r2SCAN predicts that B on Si's site next to Pt on Si's site in diamond cubic Si (Fd-3m) (net spin 0 μB at charge +1 and 1 μB at charge 0) has a mass-weighted displacement ΔQ between the charge states (+1/0) of 1.20 amu^½ Å and a largest displacement of an atom between the charge states (+1/0) of 0.06 Å.
rev-vdW-DF2 gives an ordered monolayer of the carboxylic acid C7HF5O2 (R-COOH → RCOO* + H*, R = pentafluorophenyl, H* on a surface anion) on clean rutile TiO2(110) (3.49 molecules per nm², 2 per cell) (remark: this kind of calculation missed its lab check; sensitive to the slab's thickness) a monolayer thickness (from the uncoated surface's top atom to the molecules', not counting H) of 6.8 Å.
RPBE//rev-vdW-DF2 gives the reaction Si2H6* → SiH3SiH2* + H* on Rh(111) precovered with 2.5 Me-amd per nm² (1.57 nm² cell, Me-amd: N,N'-dimethylacetamidinate) (remark: the saddle has no imaginary mode on a rigid slab; the saddle is mainly another motion than the bond's breaking; further bonds break past the saddle) an energy of the transition state relative to the gas-phase reactant of 0.92 eV.
ωB97X-D3(BJ) gives gaseous SeH(NEt2)⁺ (doublet, cation of: (diethylamido)hydridoselenium) (remark: the ion is at best metastable) a zero-point energy of 4.039 eV.
r2SCAN with semicore states gives an O atom (bonded to 2 In and 2 Zn at 2.02 to 2.19 Å) in indium zinc oxide (amorphous, 2 In per 1 Zn) (defect-free, quenched sample 7) (remark: such values missed their lab check; a learned potential made the glass) a quadrupole coupling C_Q of ¹⁷O of -1.89 MHz.
r2SCAN-D4//ωB97X-D3(BJ) gives the gas-phase ligand exchange CpRu(CO)2Et + BCl3 → CpRu(CO)2Cl + BCl2CH2CH3 (remark: not checked against measurements) an activation enthalpy at 298 K (from separated reactants, singlet path) of 44.5 kJ/mol.
PW6B95-D3(BJ)//ωB97X-D3(BJ) gives the protolysis reaction IrCl3(g) + (CH3)2NNH2(g) → Ir(CH3N(CH3)NH)Cl2(g) + HCl(g) (remark: the same calculation in ωB97M-V missed its lab check on activation energies; strong spin-orbit coupling is left out) an activation enthalpy at 298 K (from separated reactants, triplet path) of -63.1 kJ/mol.
rev-vdW-DF2 gives Al/Ru-terminated RuAl(110) with H at the transition state for inward diffusion (1.3 H atoms/nm², between its most stable site on the surface and that up to 2.15 Å deep) a largest displacement of a host atom of 0.30 Å and a strain energy of the host lattice of 0.33 eV.
r2SCAN predicts that an O atom (of a hydroxyl; neighbours Ga at 1.87 Å (which has 5 O), In at 2.16 Å (6 O); H at 0.994 Å; 0.99 Å from the defect) at interstitial H (charge -1; as a hydroxyl; nearest metals Ga at 2.4 Å, In at 2.6 Å, Ga at 2.8 Å, In at 3.0 Å and In at 3.1 Å) in indium gallium oxide (amorphous, 2 In per 1 Ga) (remark: not checked against measurements; a learned potential made the glass; metals trap two of the electrons, and in HSE06 such forms are almost never as stable as charge +1; without the cell's charged background, about 0.2 eV higher per unit of positive charge; with the core hole its sign may differ) has an initial-state O 1s binding-energy shift (relative to its element's mean in the defect-free film) of 0.36 eV and an initial-state O 1s binding-energy shift (relative to the same atom without the defect) of 0.70 eV.
harmonic transition-state theory on rev-vdW-DF2 predicts that CH3CH2I* → CH3CHI* + H* on Ru(0001) already carrying 4.9 × 10¹⁴ I adatoms/cm² (1.02 nm² cell) (remark: this method missed its lab check on clean surfaces' barriers; any barrier to entering the layer is left out) has a log10 of the reaction probability per collision from the gas (300 °C, if the layer doesn't block it) of -6.0.
HSE06 gives Zr on Si's site next to interstitial O in alpha-quartz SiO2 (P3221) (charge +1, spin 1/2, about C1 symmetry, nucleus: O with 1 O at 1.31 Å and 1 Si at 1.71 Å, 1.31 Å from the atom with the most spin) an isotropic ¹⁷O hyperfine coupling a of -34.6 MHz, an axial ¹⁷O hyperfine coupling b (A∥ = a + 2b) of -59.8 MHz, a quadrupole coupling eQVzz/h of ¹⁷O of -13.1 MHz, a field-gradient asymmetry η of 0.48, a net spin on the atom (in its Voronoi cell) of 0.321 electrons and a net s spin on the atom (in its PAW sphere) of 0.006 electrons.
LAK on r2SCAN geometries predicts that a Ga atom (bonded to 5 O; 3.83 Å from the defect) at an O vacancy (charge 0; the missing O was bonded to 3 Ga; nearest metals Ga at 1.4 Å, Ga at 1.8 Å, Ga at 2.2 Å, Ga at 2.8 Å and Ga at 3.0 Å) in amorphous Ga2O3 (remark: such values missed their lab check; a learned potential made the glass; the sign means little, as η is near 1) has a quadrupole coupling C_Q of ⁷¹Ga of 22.5 MHz.
r2SCAN ΔSCF on r2SCAN+rVV10 geometries predicts that a C atom (bonded to 3 H and N; one of 3 alike) of intact adsorbed NMe3 on bare, unpassivated (-111) surface of the monoclinic polymorph of HfO2 (coverage 0.76 per nm²) (remark: not checked against measurements) has a core-level C 1s binding-energy shift (relative to C bonded to 3 H and N in gaseous NMe3) of -0.01 eV, an initial-state part of the C 1s shift (relative to C bonded to 3 H and N in gaseous NMe3) of 1.37 eV and a final-state (screening) part of the C 1s shift (relative to C bonded to 3 H and N in gaseous NMe3) of -1.38 eV.
r2SCAN predicts that GaSb (F-43m) (in tension along [221], other stresses relaxed) (remark: this method missed its lab check) has an ideal tensile strength (first peak of the true stress) of 9.79 GPa and a ratio of the ideal strength to the Young's modulus of 0.102.
r2SCAN on HSE06 geometries predicts that F_{N}–Fe_{Ga} in gallium nitride (charge +1, spin 2, about Cs symmetry, nucleus: Fe with 3 N at 1.94 to 1.95 Å, part of the defect and with the most spin) has a net spin on the atom (in its Voronoi cell) of 3.556 electrons.
B3LYP-D4/C-PCM gives TS3 of the aqueous SiF3-NHSiH3 + HF reaction (Si–N cleavage, cluster model of SiN_x) (6 further explicit waters, etchant at 1 mol/L, associative path; at this point: Si-O forms) a Si-N distance (bond to the leaving group) of 1.838 Å, a magnitude of the imaginary frequency of 52 cm-1, a Si-O distance (forming bond) of 3.297 Å and an angle between the forming bond and the bond to the leaving group of 69 degrees.
RPBE predicts that a Br_{i} center in cubic cobalt (Fm-3m, cubic) (ferromagnetic, another low site, Br takes a site of Co and pushes that atom out, Br next to 9 Co, host Co displaced off the lattice sites, 0.48 Å from the nearest ideal Co site) (remark: not checked against measurements; the small cell strains the interstitial, raising its energy) has a relative energy (above RPBE's most stable site, which has Br next to 6 Co, host Co displaced off the lattice sites; without zero-point energy) of 0.10 eV.
r2SCAN+rVV10 predicts that the reaction Sc* + 3 F* + 3 SiBr4(g) → Sc vacancy + ScBr3(g) + 3 SiFBr3(g) at a top Sc atom (originally bonded to 6 F) on ScF3(100) (6-fold coordinated site) (1.62 nm² cell) (remark: this method missed its lab check on which materials etch; includes a rearrangement of the surface; the vacancy's form may be peculiar to r2SCAN+rVV10) has an overall reaction energy per atom removed of 3.21 eV.
r2SCAN with HSE06 band edges + a polaron self-interaction correction predicts that a Sr_{Al} center in magnesium aluminate spinel (Fd-3m, cubic) (remark: the host's gap may be too narrow; this method missed its lab check) has a transition level above valence band (0/-1) of 1.87 eV and a transition level below conduction band (0/-1) of 5.31 eV.
RPBE//rev-vdW-DF2 gives the reaction WO(C6H6)* → W(C6H6)* + O* on W(110) (remark: an adsorbate's ring lies on the surface, and has nearly left its metal; the barrier may be far too high, as the path may not begin at the reactant's lowest pose) an activation barrier from the adsorbed reactant of 1.22 eV.
ωB97M-V/SMD//B3LYP-D4 gives cleavage of Si-O in Si(OH)3-OB(OH)2 (cluster model for borosilicate glass) by 2 × HF, in water (3 further explicit waters, etchant at 1 mol/L, its parts already together, associative path) (remark: this method missed its lab check; the change with temperature is unreliable) a Gibbs energy barrier at 80 °C (largest rise from the reactants or any minimum reached first) of 70.3 kJ/mol and a log10 of the Eyring rate per bond in s⁻¹ (80 °C, 1 mol/L of preassociated etchant) of 2.5.
ωB97M-V/SMD//B3LYP-D4 predicts that the Ge-N bond-breaking reaction in wet etching of an oxidized germanium nitride surface (modeled as the cluster GeF3-NH2) by aqueous HF (3 further explicit waters, etchant at 1 mol/L, an alternative to the lowest path found, associative path) (remark: this method missed its lab check) has a Gibbs energy barrier at 25 °C (largest rise from the reactants or any minimum reached first) of 93.2 kJ/mol.
harmonic transition-state theory on RPBE//rev-vdW-DF2 gives N(CH3)2* dissociating to CH3NCH2* + H* on Al/Cu-terminated η2-CuAl(001) (b < c < a) (remark: the barrier may be too low, as DFT didn't follow the whole path) a log10 of the forward rate constant in s⁻¹ (200 °C) of 5.6, a log10 of the forward rate constant in s⁻¹ (300 °C) of 6.9, a log10 of the forward rate constant in s⁻¹ (400 °C) of 7.9 and a log10 of the backward rate constant in s⁻¹ (300 °C, per site at unit coverages) of 8.1.
HSE06 on r2SCAN+rVV10 geometries predicts that AlN (wurtzite), Y content 8.33% of cation sites ((0001) film at -3% biaxial strain, one quasi-random Al44Y4N48 cell, uniform polarization reversal through the layered hexagonal structure) (remark: not checked against measurements; the band's highest image may be no saddle) has a switching barrier of 616.3 meV per formula unit.